Calculated properties

Calculations on an O atom (bonded to 1 In, 1 Ga and 1 Zn at 1.79 to 2.20 Å) in amorphous 5:1:3 indium-gallium-zinc oxide (defect-free, melt-quenched sample 5) with LAK on r2SCAN geometries (remark: such values missed their lab check; a learned potential made the glass) yield an oxygen-17 quadrupolar coupling C_Q of -4.65 MHz.
With ωB97M-V/C-PCM//B3LYP-D4, we obtain for the aqueous cleavage of the Si-C bond of Si(OH)2F-CH2SiH3 (a cluster model of SiC or SiCO) by F⁻ with NH4⁺ (3 more waters included explicitly, 1 mol dm⁻³ etchant with its components already associated, proceeds associatively) (remark: this method missed its lab check; the change with temperature is unreliable) a log10 k (Eyring, per bond, k in s⁻¹, 80 °C, 1 M preassociated etchant) of -10.1.
Calculations on an extra Ni atom in amorphous AlN (charge +3, Fermi level at mid-gap, mean over cells' lowest sites) with DD-PBE0 on r2SCAN geometries (remark: not checked against measurements; a learned potential made the glass; charge or spin leaves the guest in some cells) yield an insertion energy relative to an isolated Ni atom of -0.09 eV.
Calculations on a shorted capacitor of polar (Pca21) ZrO2 (001) between Si-ended CoSi2(001) electrodes (8 cation planes thick, fluorite-type CoSi2 strained to fit the film, abrupt single-domain model, polarization counted from cubic fluorite) with PBEsol on r2SCAN+rVV10 geometries (remark: not checked against measurements) yield an out-of-plane electric field E<sub>z</sub> inside the film (negative if antiparallel to P) of 0.4 MV/cm.
With HSE06 hybrid DFT, we obtain for Pb on Al's site in alpha-Al2O3 (R-3c) (in its lowest form at each charge) (remark: not checked against measurements) a P<sub>min</sub> (q = -1, E<sub>F</sub> at VBM), lowest principal value of the elastic dipole tensor P<sub>ij</sub> (P > 0 for expansion) of 16.7 eV, a middle eigenvalue of the elastic dipole tensor, charge state -1, E<sub>F</sub> at the valence band maximum (positive for lattice expansion) of 38.9 eV and an elastic dipole tensor, max. principal value (q = -1, E<sub>F</sub> at VBM, > 0 for expansion) of 38.9 eV.
With r2SCAN ΔSCF, we obtain for a Zr atom (bonded to 4 O at 2.08 to 2.23 Å, 1 H at 2.17 Å and 1 Ti at 3.06 Å; bonded to the added H; 2.8 Å into the orthorhombic Hf0.5Zr0.5O2 from the electrode's outer plane that the polarization points towards) at interstitial H (1.8 Å into the orthorhombic Hf0.5Zr0.5O2 from the electrode's outer plane that the polarization points towards) in a stack of orthorhombic Hf<sub>0.5</sub>Zr<sub>0.5</sub>O<sub>2</sub> thin film between (111)-oriented TiN electrodes (remark: atoms' shifts narrowly missed their lab check; one small model of the interface; the stack's own moments are left out; a final state screened by an electron from the metal, up to 1 eV under the poorly screened one; the oxide's binding energies are probably too high) an E<sub>B</sub>^F(Zr 3d, solid) − E<sub>B</sub>^V(Zr 3d, ZrF<sub>4</sub> gas) of -10.08 eV.
Calculations on the Cl<sub>C</sub>-F<sub>i</sub> complex in 4H-carborundum (4H polytype, charge +1, spin 1/2, on the hexagonal site of C, about C1 symmetry, nucleus: Cl with 4 Si at 2.06 to 2.55 Å and 1 F at 2.18 Å, part of the defect, 2.55 Å from the atom with the most spin) with HSE06 hybrid DFT (remark: the isotropic part lacks core polarization; in a test radical the isotropic part was over 25% off the all-electron value) yield a Fermi contact term for ³⁵Cl of 69.9 MHz and a ³⁵Cl dipolar hyperfine constant T (A∥ = a<sub>iso</sub> + 2T) of 2.48 MHz.
With RPBE//rev-vdW-DF2, we obtain for the decomposition of Si<sub>2</sub>Cl<sub>6</sub>* to SiCl<sub>2</sub>SiCl<sub>3</sub>* + Cl* over silicon-terminated NbSi<sub>2</sub>(10-12) with preadsorbed iodine (5.2 atoms/nm²) (supercell area of 1.53 nm²) (remark: DFT didn't follow the whole path; it binds differently on the clean surface) a change in apparent activation energy relative to the clean surface, both measured from the gas phase of 1.30 eV.
Calculations on an O atom (in C11H20O2; bonded to C, and to Si of the surface; accepting an H bond from O) of reacted 2,2,6,6-tetramethyl-3,5-heptanedione (enol) (inserted into a surface Si-N bond) on amorphous Si3N4 with 4.3 NH2 and 4.3 NH per nm² (coverage 0.43 per nm²) with HSE06 ΔSCF on r2SCAN+rVV10 geometries (remark: its lab check passed, but had no case like this; one small patch, and a learned potential made the glass; the surface is metastable, as it has a lower form; other products may be lower) yield a binding energy E<sub>b</sub> of the oxygen 1s level with respect to the vacuum level of the surface without adsorbates (calibrated to one measured line) of 535.62 eV.
Calculations on the reaction CoCp(CO)2* → Co(CO)2* + (Cp)* on Co/Si-terminated CoSi(100) precovered with 5.1 CH3 per nm² (supercell area of 1.56 nm²) with harmonic transition-state theory on rev-vdW-DF2 (remark: this method missed its lab check on clean surfaces' barriers; DFT didn't follow the whole path; may be too fast, as any rise to the separated fragments isn't counted) yield a log10 of the forward rate constant in s⁻¹ at 200 °C of 1.4, a log10 of the forward rate constant in s⁻¹ at 300 °C of 3.6, a log10 of the forward rate constant in s⁻¹ at 400 °C of 5.1 and a log10(reaction probability per collision from the gas) at 300 °C, site blocking by the layer ignored of -0.6.
With RPBE, we obtain for Si diffusion along the Σ13 (510)[001] symmetric tilt grain boundary in bcc W (remark: the same calculation in r2SCAN missed its lab check) a segregation energy relative to the most stable site in bulk W (negative = favourable) of -1.89 eV.
Calculations on a Ga atom (bonded to 4 O; 3.30 Å from the defect) at an O vacancy with one H 3.8 Å away (charge -1; as H on metal; the missing O was bonded to 3 Ga; the metals nearest to the vacant site are Ga at 1.4 Å, In at 2.1 Å, Zn at 2.4 Å, Ga at 3.3 Å and Ga at 3.4 Å) in amorphous 1:3:2 indium-gallium-zinc oxide with r2SCAN meta-GGA (remark: such values missed their lab check; a learned potential made the glass; metals trap two of the electrons, and in HSE06 such forms are almost never as stable as charge +1) yield a ⁷¹Ga quadrupolar coupling constant C_Q of -13.6 MHz and a η (EFG) of 0.20.
With r2SCAN+rVV10, we obtain for a gain peak (mostly the antisymmetric C-H stretch of CH3 bonded to C) in the infrared difference spectrum (after less before, reacting groups only, field normal to the surface, 20 cm-1 line width) of the step O-HfCl3* + iPrOH → O-HfCl2(OiPr)* + HCl (earlier: HfCl4 binds at O-H and loses Cl as HCl) on alpha-cristobalite SiO<sub>2</sub> (101) surface carrying 4.9 × 10¹⁴ single silanols/cm² (1.6 nm² surface cell) (remark: not checked against measurements; the product may have lower forms) an integrated absorption intensity A gained per cell, as for one IR line of equal height of 24 km/mol.
With harmonic transition-state theory on RPBE//rev-vdW-DF2, we obtain for the reaction CH3OH* → CH3* + OH* on Mo(110) precovered with 2.3 acac per nm² (1.75 nm² cell, acac: acetylacetonate) (remark: the layer rearranges into a lower form than its reference; the layer has a lower arrangement that the search missed; the barrier may be too low, as DFT didn't follow the whole path) a log10 of the reverse rate constant in s⁻¹ at 300 °C, per site at unit coverages of -8.5.
Calculations on a surface F atom (bonded to 2 Hf; 1.4 Å below the adsorbate-free surface's top heavy atom) beside intact adsorbed Hf(NEtMe)4 on fluorinated m-HfO<sub>2</sub>(-111) at a coverage of 18.3 F atoms nm⁻² (surface concentration Γ = 0.76 nm⁻²) with HSE06 ΔSCF on r2SCAN+rVV10 geometries (remark: its lab check passed, but had no case like this; the surface is metastable, as it has a lower form; a bond of the surface opens) yield a binding energy E<sub>b</sub> of the fluorine 1s level with respect to the vacuum level of the surface without adsorbates (calibrated to one measured line) of 693.03 eV.
Calculations on an O vacancy with added F near the interface of nitrided SiO2 on the polar faces of 4H-SiC (0.9 Å past interface 1 into nitrided amorphous SiO<sub>2</sub> on the 4H-SiC(0001) Si face) with HSE06 hybrid DFT (remark: one site in one model; not checked against measurements) yield a passivation reaction energy E<sub>r</sub> w.r.t. F<sub>2</sub> molecules, with the Fermi energy at the centre of the 4H-SiC band gap (negative values exothermic) of -4.35 eV and a passivation ΔE (exothermic negative) for reaction with HF giving off 1/2 H<sub>2</sub>, Fermi level at gap center of 4H-SiC of -1.44 eV.
Calculations on the point defect Ir<sub>Al</sub> in AlN (aluminium nitride) (charge -1, spin 3/2, about C3v symmetry, nucleus: N with 3 Al at 1.84 Å and 1 Ir at 2.10 Å, 2.1 Å from the atom with the most spin) with HSE06 hybrid DFT yield a spin-up minus spin-down p occupation in the atom's PAW sphere of 0.067 electrons.
With PW6B95-D3(BJ)//ωB97X-D3(BJ), we obtain for the Ga(CH<sub>2</sub>)(CH<sub>3</sub>)<sub>2</sub> + OH abstraction channel of the gas-phase O + Ga(CH<sub>3</sub>)<sub>3</sub> reaction an enthalpy of reaction at 298 K of -12.3 kJ mol⁻¹.
With ωB97M-V/SMD//B3LYP-D4, we obtain for the intermediate minimum along the reaction coordinate for Sn–O scission by HF in the water-solvated SnO<sub>2</sub> model cluster SnF<sub>3</sub>-OSn(OH)<sub>3</sub> (3 further explicit waters, etchant at 1 mol/L, a path on which the metal first binds the new group; at this point: with the bond whole and a new group other than water on the metal) a Wiberg bond index of the Sn–O bond to the leaving group of 0.44, an IAO partial charge of the central Sn of 2.13 e and an IAO charge on the leaving O of -0.85 e.
With r2SCAN+rVV10, we obtain for a C atom (bonded to O and 2 C, and to Pd of the surface; C-O 1.32 Å, C-C 1.46 to 1.51 Å, C-surface Pd 2.19 Å) of intact adsorbed acetylacetone (enol) on pristine Pd(111) (surface concentration Γ = 0.95 nm⁻²) a height h above the top non-H atom of the adsorbate-free slab of 2.1 Å.
Calculations on the gas-phase reaction In(NMe2)3 → InH(NMe2)2 + MeN=CH2 with transition-state theory on r2SCAN-D4//PBE0-D3(BJ) (remark: not checked against measurements) yield a log10 k<sub>uni</sub> (s⁻¹) in the high-pressure limit at 200 °C of -2.4, a log10 k<sub>uni</sub> (s⁻¹) in the high-pressure limit at 300 °C of 0.4 and a log10 k<sub>uni</sub> (s⁻¹) in the high-pressure limit at 400 °C of 2.4.
Calculations on the etch step (*Si)2(*SiH)Si• + C2F6(g) → (*Si)2(*SiH)SiF + CF3(CF2)(g) (the dangling bond taking F from C2F6) on H-Si(100) surface (2×1, 1 H on each dimer atom) (cell area 1.18 nm²) with HSE06-D3(BJ)//r2SCAN+rVV10 (remark: its k-points omit Γ, so the gap may be too wide) yield a theoretical HOMO–LUMO gap of the thin slab before the step, including surface states of 1.47 eV, a highest occupied level of the slab relative to the vacuum level before reaction of -5.29 eV, a slab LUMO energy vs. vacuum before the reaction step of -3.82 eV, a theoretical energy gap E<sub>g</sub> of the thin slab with its surface states at the transition state of 1.03 eV, a theoretical electronic band gap of the thin slab model at the end of the step, including surface states, with any evolved gas removed of 2.09 eV and a top of the slab's occupied states relative to vacuum at the end of the step, with any evolved gas removed of -5.70 eV.
With r2SCAN+rVV10, we obtain for the band of the bend of CH bonded to two C and Ru (mixed with the C-C stretch of CH bonded to two C and Ru; the 3rd highest in wavenumber of 5 such; 6 modes per cell) at the reacting site after the step RuCp2 → C10H9Ru* + H* (RuCp2 dissociates at a C-H bond of a ring) on Ru(0001)-(2×2)-O (hcp hollow, 1/4 ML) (1.0 nm² surface cell) (remark: such values missed their lab check in r2SCAN+rVV10; the product may have lower forms) a harmonic frequency ω of the band's lowest-frequency mode of 1011 1/cm and a highest harmonic frequency in the band of 1068 1/cm.
Calculations on the etch step CF4(g) → CF3 (on 1 O and 1 Sr) + F (on 4 Sr and 1 Ti), with the surface's Ti-O, Sr-O and Sr-O parted (CF4 breaking its C-F bond) on (001)-oriented tetragonal SrTiO<sub>3</sub> with a clean SrO-terminated surface (1.21 nm² supercell) with r2SCAN+rVV10 yield a ΔZPE of activation from the adsorbed state of -0.08 eV, a ZPE(TS) − ZPE(separated reactants) of -0.07 eV, a ΔZPE_ads (before reaction) of 0.02 eV and a ΔE<sub>ZPE</sub> for the reaction, from isolated reactants to product of -0.01 eV.
Calculations on an In atom (with a share of the trapped electrons; neighbours O at 2.19, 2.24, 2.40 and 2.50 Å; nearest metal Zn at 2.62 Å; 1.8 Å from the defect) at an O vacancy with one H 2.8 Å away (charge -1; as H on metal; the missing O was bonded to 2 In and 1 Zn; the metals nearest to the vacant site are In at 1.8 Å, Zn at 1.9 Å, In at 2.5 Å, Zn at 2.7 Å and In at 3.6 Å) in amorphous In-Zn oxide (In:Zn = 5:1) with r2SCAN meta-GGA (remark: not checked against measurements; a learned potential made the glass; it may ionize in a larger cell; metals trap two of the electrons, and in HSE06 such forms are almost never as stable as charge +1; without the cell's charged background, about 0.2 eV higher per unit of positive charge; with the core hole its sign may differ) yield an initial-state indium 1s core-electron binding energy minus its mean value in the film without defects of 0.27 eV and a defect-induced initial-state shift in the In 1s binding energy of the same atom of 0.20 eV.
Calculations on Si<sub>3</sub>H<sub>8</sub>(ads) → SiH<sub>3</sub>SiHSiH<sub>3</sub>(ads) + H(ads) on tetragonal MoSi<sub>2</sub>(110) (Mo/Si termination) with harmonic transition-state theory on optB88-vdW//rev-vdW-DF2 (remark: the same calculation in rev-vdW-DF2 missed its lab check on barriers; it probably has a faster way to split) yield a log10 γ at 300 °C, γ = reaction probability per gas-surface collision of 0.0.
With r2SCAN meta-GGA, we obtain for the Ta<sub>Hf</sub>-Vac<sub>Zr</sub> complex in ordered Hf<sub>0.5</sub>Zr<sub>0.5</sub>O<sub>2</sub> (Pc) (ferroelectric orthorhombic phase with alternating (001) planes of Hf and Zr, q = -3) (remark: such values missed their lab check) an O 1s E<sub>B</sub>(defective) − E<sub>B</sub>(pristine) in the initial-state picture for an atom 4.2 Å from the defect centre of -1.09 eV.
Calculations on the first intermediate in the aqueous cleavage of the Si-Si bond of Si(NH2)3-SiH3 (a cluster model of silicon-rich nitride) by water (3 further explicit waters, in pure water, associative path; at this point: adduct) with ωB97M-V/SMD//B3LYP-D4 yield a WBI(Si–Si_leaving) of 0.88, an IAO partial charge of the central Si of 1.40 e, an IAO charge on the leaving Si of 0.27 e and a WBI(Si–O, new bond) of 0.57.
With ωB97M-V//r2SCAN+rVV10, we obtain for the reaction WF6 → WF5* + F* (dissociative adsorption) on adsorbate-free MgO(100) (1.41 nm² supercell) (remark: not checked against measurements) an E<sub>ads</sub> before reaction (negative = bound) of -2.20 eV, an energy of the product relative to the separated reactants of -3.25 eV and a reaction energy at the most stable site found, from separated reactants to product of -3.72 eV.
With PBE0-D3(BJ)//ωB97X-D3(BJ), we obtain for the vapor-phase conversion of MoI<sub>4</sub> to Mo(N(CH<sub>3</sub>)<sub>2</sub>)I3 by protonolysis with HN(CH<sub>3</sub>)<sub>2</sub> (byproduct HI) (remark: the same calculation in ωB97M-V missed its lab check on activation energies; the saddle lies below the separated products) an activation enthalpy at 298 K relative to the separated reactants on the triplet surface of 19.3 kJ mol⁻¹.
With r2SCAN meta-GGA, we obtain for Mg substituting for Al at the Σ3 (111)[1-10] symmetric tilt grain boundary in CsCl-type IrAl (one solute atom per 0.62 nm²) (remark: not checked against measurements) a solute binding energy at the most stable site relative to a substitutional site in bulk IrAl, negative if bound of -0.08 eV.
With HISS + one-dimensional multiphonon theory with HSE06 coupling, we obtain for the Ti<sub>In</sub>-Vac<sub>In</sub> complex in bixbyite indium sesquioxide (Ia-3) (In sites with 6 O ligands, mean bond length 2.18 Å, and 6 O ligands, mean bond length 2.19 Å, net spin moment 2 μB when the charge is +2 and 1 μB when it is +1) (remark: the same atoms are lower as another defect; the host also self-traps holes; the repulsion is overstated; such values missed their lab check badly, and real capture can be far faster) a direct multiphonon hole capture cross-section at room temperature, charge state +1 of 1.7e-20 cm².